Computed values

[transition-state theory on optB88-vdW//r²SCAN+rVV10] amorphous HfO2 surface with an OH density of 6.7 nm⁻², reaction C3H9OSi* + H2O → C3H10OSi + OH* at a full inhibitor layer of (diethylamino)trimethylsilane (bound by SiMe3(NEt2) + H* → SiC3H9* + C4H11N; 2.5 per nm²), 1.19 nm² cell, gas at 10 Pa (remark: r2SCAN+rVV10 missed its lab check on layers' densities and losses; one patch of a glass that a learned potential made; the loss may only thin the layer): log10 of the net rate per site in s⁻¹, ignoring competing reactions (150 °C) = 0.1, log10 of the net rate per site in s⁻¹, ignoring competing reactions (250 °C) = 0.2, log10 of the net rate per site in s⁻¹, ignoring competing reactions (350 °C) = 0.3, log10 of the net rate per site in s⁻¹, ignoring competing reactions (450 °C) = 0.4
[PBEsol (partly with r²SCAN force constants) + T-matrix and Boltzmann transport] zinc blende Ge0.5Si0.5 in F-43m, Hf substituting for Ge (Hf_Ge), ordered model, neutral, Hf relaxed off the site, 1e20 defects/cm³ (remark: the same calculation in r2SCAN missed its lab check; from a small supercell, whose images affect the defect strongly; the real, disordered material conducts heat much less well): mean phonon-defect scattering rate from the mass change alone (0.5 THz) = 0.027 ns⁻¹, mean phonon-defect scattering rate from the mass change alone (1 THz) = 0.60 ns⁻¹, mean phonon-defect scattering rate from the mass change alone (1.5 THz) = 6.5 ns⁻¹, mean phonon-defect scattering rate from the mass change alone (2 THz) = 100 ns⁻¹, mean phonon-defect scattering rate from the mass change alone (3 THz) = 31 ns⁻¹, mean phonon-defect scattering rate from the mass change alone (4 THz) = 31 ns⁻¹
[ωB97M-V//ωB97X-D3(BJ)] the gas-phase ion-pair formation e⁻ + LaCl2(OiPr) → LaCl(OiPr)⁺ + Cl⁻ + e⁻ (remark: not checked against measurements): thermochemical threshold energy at 0 K = 6.95 eV
[RPBE on rescaled r²SCAN geometries] trimolybdenum silicide (Mo3Si) in Pm-3n (remark: not checked against measurements): bulk ballistic conductance per area at 300 K (along [1-10]) = 0.764 ×10¹⁵ S/m²
[r2SCAN] rutile titania in P42/mnm, Zr substituting for Ti (Zr_Ti), charge 0: Bader charge of O (mean over 6 atoms 2.1 Å from the defect's centre) = -1.21 e, Bader charge of Ti (mean over 2 atoms 3.0 Å from the defect's centre) = 2.33 e, Bader charge of O (mean over 4 atoms 3.5 Å from the defect's centre) = -1.18 e, Bader charge of O (mean over 3 atoms 3.6 Å from the defect's centre) = -1.17 e
[r2SCAN] amorphous In-Zn oxide (In:Zn = 2:1), In atom (bonded to 4 O and 1 H; to 5 O without the defect; 1.89 Å from the defect) at an O vacancy holding one H (charge +1; as H on metal; the missing O was bonded to 2 In and 2 Zn; nearest metals In at 2.1 Å, Zn at 2.2 Å, Zn at 2.6 Å, In at 2.6 Å and Zn at 3.3 Å) (remark: such values missed their lab check, which had only other elements; a learned potential made the glass): quadrupole coupling C_Q of ¹¹⁵In = 267 MHz, field-gradient asymmetry η = 0.82
[PBE0-D3(BJ)/SMD//B3LYP-D4] HF-induced Si–Si bond scission in the silicon model cluster SiH2(OH)–Si(OH)3 in the aqueous phase, 3 further explicit waters, etchant at 1 mol/L, associative path (remark: this method missed its lab check): Gibbs energy of the reactant complex relative to the separated reactants (25 °C) = 5.9 kJ/mol, Gibbs energy of the first transition state relative to the separated reactants (Si-F forms and 2 H transfers, 25 °C) = 71.9 kJ/mol, Gibbs energy of the first intermediate relative to the separated reactants (adduct, 25 °C) = 47.9 kJ/mol, Gibbs energy of the second transition state relative to the separated reactants (Si-Si breaks, 25 °C) = 89.7 kJ/mol, Gibbs energy of the second intermediate relative to the separated reactants (with the bond broken and a new group on the center, 25 °C) = 73.6 kJ/mol, Gibbs energy of the product complex relative to the separated reactants (25 °C) = -106.1 kJ/mol
[B2GP-PLYP-D3(BJ)//ωB97X-D3(BJ)] gas-phase ion-pair formation e⁻ + Cu(acac) → Cu⁺ + acac⁻ + e⁻, acac: acetylacetonato (remark: not checked against measurements): thermochemical threshold energy at 0 K = 8.55 eV
[r²SCAN+rVV10] Si(110), with one H on each top Si atom, after adsorbing 3.2 H per nm², 1.25 nm² cell (remark: a rebuilt layer, which a real surface needn't reach; from a provisional projection): mean ICOHP of the intact back bonds to Si before the modification (surface Si bonded to 1 H of the added atoms) = -5.54 eV, mean ICOHP of the intact back bonds to Si after the modification (surface Si bonded to 1 H of the added atoms) = -5.59 eV
[ωB97M-V//ωB97X-D3(BJ)] Ge(NH2)3⁻ + Cl dissociation channel of electron attachment to an isolated GeCl(NH2)3 molecule (remark: not checked against measurements): thermochemical threshold energy at 0 K = 2.74 eV
[RPBE ΔSCF on r²SCAN+rVV10 geometries] adsorbate-free Ru(0001), Si atom (in C4H10NSi; bonded to H and N, and to 3 Ru of the surface) of reacted SiH3(NEt2) (split into C4H10NSi (on Ru) and 3 × H (on Ru)), coverage 0.99 per nm² (remark: not checked against measurements; other products may be lower): core-level Si 2p3/2 binding-energy shift (relative to Si bonded to 3 H and N in gaseous SiH3(NEt2), after adding the adsorbate-free surface's work function) = -2.26 eV
[ωB97X-D3(BJ)] gaseous Fe(O2CH)2, name: bis(formato)iron: Hirshfeld charge on the Fe atom = 0.59 e, Hirshfeld charge on each formato ligand = -0.29 e, Hirshfeld spin population on the Fe atom = 3.71, Hirshfeld spin population on each formato ligand = 0.14
[transition-state theory on optB88-vdW//r²SCAN+rVV10] amorphous Si3N4 with 4.3 NH2 and 4.3 NH per nm², carrying the product of Mo(C6H6)2 → Mo(C6H6)* + C6H6, H2 adsorbed, 1.16 nm² cell, gas at 10 Pa (remark: not checked against measurements; includes a rearrangement of the surface; one patch of a glass that a learned potential made; the adsorbed molecule has a nearly broken bond; the precursor's own reaction is doubtful; the slab has a lower form): log10 of the equilibrium fractional coverage by the intact molecule, ignoring reactions (250 °C) = -10.0
[r²SCAN+rVV10] bare GaP(110), reaction PH3(g) → PH2* + H* (dissociative adsorption; PH2 goes to the Ga atom and H to the P atom) at two bonded surface atoms (bare Ga and bare P), 1.25 nm² cell (remark: this method missed its lab check on barriers): activation barrier (from the adsorbed state) = 1.26 eV, transition-state energy (relative to the separated reactants) = 0.38 eV, reverse barrier = 1.24 eV
[ωB97M-V//ωB97X-D3(BJ)] gaseous CrBr4, name: chromium tetrabromide: ground-state spin multiplicity = 3
[rev-vdW-DF2] Pt(CH3)* dissociation to Pt(CH2)* + H* on Si-terminated PtSi(011) (cell axes ordered b < a < c) (remark: the barrier may be too low, as DFT didn't follow the whole path): C-H distance in the transition state (breaking bond) = 1.67 Å, magnitude of the transition state's imaginary frequency (rigid slab) = 822 cm-1, net Bader charge on the adsorbate in the transition state = -1.06 e, zero-point correction to the forward barrier = -0.11 eV
[r2SCAN] a-In2O3, In atom (bonded to 6 O at 2.10 to 2.31 Å), defect-free, quenched sample 4 (remark: such values missed their lab check, which had only other elements; a learned potential made the glass): quadrupole coupling C_Q of ¹¹⁵In = 168 MHz, field-gradient asymmetry η = 0.69
[HSE06 on r²SCAN geometries] amorphous Ga-Zn oxide (Ga:Zn = 5:1), Ga atom (neighbours O at 1.84, 1.85, 1.87 and 1.87 Å; nearest metal Zn at 2.80 Å; 5.1 Å from the defect) at an O vacancy (charge +1; the missing O was bonded to 3 Ga; nearest metals Ga at 2.0 Å, Ga at 2.4 Å, Ga at 2.5 Å, Ga at 3.1 Å and Zn at 3.5 Å) (remark: not checked against measurements; a learned potential made the glass; this method's Ga and In couplings were 30 to 70% too small in two measured radicals; the isotropic part lacks core polarization; this form is never the stable one in HSE06): isotropic ⁶⁹Ga hyperfine coupling = 96.0 MHz, principal ⁶⁹Ga hyperfine value (smallest in size) = 93.0 MHz, principal ⁶⁹Ga hyperfine value (middle in size) = 93.0 MHz, principal ⁶⁹Ga hyperfine value (largest in size) = 103 MHz
[PBEsol] aluminium nitride (AlN) in P63mc, ordered alloy formed by replacing 1 out of every 8 Al atoms with Mg, wurtzite structure, neutral Al7MgN8 cell of symmetry P3m1, in shear on (10-10) along [-12-10], other stresses relaxed: true shear stress (at 1.4% shear strain) = 1.06 GPa, true shear stress (at 3.5% shear strain) = 2.73 GPa, true shear stress (at 7% shear strain) = 5.68 GPa, true shear stress (at 10.5% shear strain) = 8.43 GPa, true shear stress (at 14% shear strain) = 10.6 GPa, true shear stress (at 17.5% shear strain) = 11.9 GPa
[HSE06 on r²SCAN+rVV10 geometries] slab model of the orthorhombic Pca21 Hf0.5Zr0.5O2 (001) surface (free-standing, 8 cation layers), polar axis c, Hf and Zr in alternate planes, with 2 × (O replaced by 2 F) on each face per 26 Å² cell, faces named by its polarization as cut (remark: not checked against measurements; the film left that phase as it relaxed, and what it became depends on the search; the k-mesh can miss a band edge): ionisation energy (polarization's positive face) = 8.57 eV, ionisation energy (polarization's negative face) = 8.58 eV, electron affinity (polarization's positive face) = 3.12 eV, electron affinity (polarization's negative face) = 3.13 eV, calculated band gap (counting any surface states) = 5.5 eV
[RPBE//rev-vdW-DF2] HN(CH3)2 on the Si-precovered (14.5 atoms nm⁻²), Si-terminated tetragonal MoSi2(112) surface, 1.24 nm² cell (remark: the same calculation in rev-vdW-DF2 missed its lab check on clean surfaces; the surface itself rearranges; the layer rearranges into a higher form than its reference, and a lower one may exist; the layer is metastable): adsorption energy (negative if bound) = -0.54 eV, change in adsorption energy from the clean surface (positive if weaker) = 0.14 eV
[PW6B95-D3(BJ)//ωB97X-D3(BJ)] gas-phase reaction MoH2Cp2 + SiF(OSiH3)3 → MoHCp2F + SiH(OSiH3)3, second reactant: a molecular model of a fluoride; surface modeled: silica (remark: not checked against measurements): reaction enthalpy at 298 K = 135.3 kJ/mol
[scalar-relativistic r²SCAN] an isolated pair of neutral Zn atoms, lowest electronic state found, classical scattering by the repulsive part of the potential, Zn striking Zn at rest, by laboratory energy (remark: not checked against measurements): nuclear stopping cross section (at 200 eV) = 362 eV Å², nuclear stopping cross section (at 600 eV) = 684 eV Å², nuclear stopping cross section (at 2000 eV) = 1220 eV Å², nuclear stopping cross section (at 6000 eV) = 1850 eV Å²
[ωB97M-V//ωB97X-D3(BJ)] HfCl2(OAc)⁻ + Cl dissociation channel of electron attachment to an isolated HfCl3(OAc) molecule (remark: not checked against measurements): thermochemical threshold energy at 0 K = 4.12 eV